Within DFT (PBEsol), a (10-10) slab of ThFr2I6 (P-3m1, trigonal) (7.3-Å-thick slab) is found to have an ionization potential of 5.54 eV. Ti2NbZn3 (P4/mmm) was studied in DFT-LDA, where its calculated band gap equals 0.00 eV. Within r²SCAN+D3(BJ), a sheet of ZrSe2Br2 (P-1) (2 layers) is found to have an ionization potential of 6.04 eV. Within DFT (PBEsol), a (010) slab of orthorhombic ZnGeN2 (16.0-Å-thick slab) is found to have an electron affinity of 4.45 eV. VCa2O3 (C2/m, monoclinic) was studied in r2SCAN meta-GGA, where its maximum atom-resolved spin moment equals 2.315 μ_B. V(Nb)^0 in NbAlMg4O8 (F-43m, cubic) (56-atom host supercell) was studied in DFT (PBEsol), where its total magnetic moment per cell equals 5 μ_B and its maximum atom-resolved spin moment equals 0.742 μ_B. Within DFT (PBEsol), HgSn2PbTe4 (P2/m, monoclinic) is found to have a density of states within about 0.4 eV of the Fermi energy of 0.358 states/eV per atom. Within r2SCAN meta-GGA, a (100) slab of Pd7ScAs2 (I4/mmm, tetragonal) (4.0-Å-thick slab) is found to have an average nearest-neighbor distance of 2.500 Å, a distance between the top and bottom atomic planes of the slab of 2.145 Å and a min. internuclear distance of 2.452 Å. Within HSE06 hybrid DFT, Co(Se)^0 in shandite Sn2Co3Se2 (28-site supercell, all Δμ = 0 relative to the elemental phases) (remark: doubtful: it includes the strain energy of another functional's geometry) is found to have a formation enthalpy of 2.04 eV. Within BLYP, Li3PTe2Se2 (Pc, monoclinic) is found to have a directional harmonic mean hole mass ⟨1/mh*⟩⁻¹ of 0.939 m0 and an energy relative to the composition-weighted average of Li3PSe4 and Li3PTe4 in their Pmn21 forms of 4.363 meV/atom. LiLa2NbO6 (P21/c) was studied in HSE06 hybrid DFT, where its min. internuclear distance equals 1.972 Å. Within HSE06 hybrid DFT, Ge(Sn)^0 in SnGe3SeTe3 (Cm, monoclinic) (48-atom host supercell) is found to have an average outward breathing displacement of the defect's nearest neighbours of -0.088 Å and a largest displacement magnitude among host-lattice atoms of 0.163 Å. A sheet of W3Mo2S6Se4 (Cm) (2 layers) was studied in r²SCAN+D3(BJ), where its conduction-band effective mass equals 0.40 m0. Ga substituting for Au (next to 10 Au and 2 Sc) in ScAu5 (P-62m) (1 in 30) was studied in DFT (PBEsol), where its ΔE_sub equals -0.36 eV. Within r2SCAN meta-GGA, Sn(Si) in Zr2Ge3SiN8 (R3m, rhombohedral) (1 out of 4) is found to have a unit-cell parameter a of 6.026 Å, a lattice parameter c of 15.10 Å, an average bond length at the dopant site (3 nearest neighbors) of 2.054 Å and a ΔV_atom/V_atom of -1.332 %. Within DFT (PBEsol), a (11-20) slab of GaPt2Mg4Si (P-6m2, hexagonal) (10.8-Å-thick slab) is found to have an E_surf of 1.24 J m⁻². Within r2SCAN meta-GGA, a (100) slab of FeMnBaAs2 (I-4m2, tetragonal) (5.9-Å-thick slab) is found to have an average nearest-neighbor distance of 2.572 Å, a distance between the top and bottom atomic planes of the slab of 4.463 Å and a min. internuclear distance of 2.332 Å. SnSc3 (Pm-3m, cubic) was studied in PET-MAD-S 1.6 (machine-learned potential), where its bulk modulus K equals 66 GPa. Within HSE06 hybrid DFT, Zn(Pd) in B20 AlPd (1 out of 16) is found to have a density of states within about 0.4 eV of the Fermi energy of 0.129 states/eV per atom. Within DFT (PBEsol), Cu4Mg2SiGeSe4S4 (Amm2) is found to have a directional harmonic mean hole mass ⟨1/mh*⟩⁻¹ of 0.369 m0 and an energy relative to the composition-weighted average of Cu4Mg2SiGeS8 and Cu4Mg2SiGeSe8 in their Amm2 forms of 5.525 meV/atom. Within r2SCAN meta-GGA, a (110) slab of VTiTa3C5 (I4mm, tetragonal) (8.7-Å-thick slab) is found to have an E_surf of 1.56 J m⁻². A (111) slab of antifluorite Mg2C (18.8-Å-thick slab) was studied in DFT (PBEsol), where its electron affinity equals 2.16 eV. Mg6Sc6Zr2Ti (Fmmm) was studied in r2SCAN meta-GGA, where its avg. distance from Ti to its 12 NNs equals 3.150 Å. Within DFT (PBEsol), the (110) surface of V2FeGa (Ama2) (5.6 Å film) (remark: doubtful) is found to have a net spin moment of 0.09 μB/atom.